First-principles data

r2SCAN with HSE06's opening gives amorphous SiO2/largely crystalline HfO2 with an oxide layer of 50% Al and 50% P (remark: a learned potential made the glass) a theoretical energy gap of the slab of 4.778 eV.

r2SCAN with HSE06's opening gives a-SiO2/largely crystalline HfO2 with a dipole layer of mixed oxide, 75% Zr plus 25% Pr (remark: a learned potential made the glass; 4f levels left out) a theoretical energy gap of the slab of 5.058 eV.

r2SCAN with HSE06's opening predicts that SiO2(amorphous)/HfO2(largely crystalline) with a layer of 50% La–50% Lu mixed oxide containing 10.9×10¹⁴ cations/cm² (remark: a learned potential made the glass; this method failed its lab check) has a theoretical energy gap of the slab of 4.886 eV.

r2SCAN with HSE06's opening gives a-SiO2/largely crystalline HfO2 with a dipole layer of mixed oxide, 75% Ge plus 25% B (remark: a learned potential made the glass) a theoretical energy gap of the slab of 4.771 eV.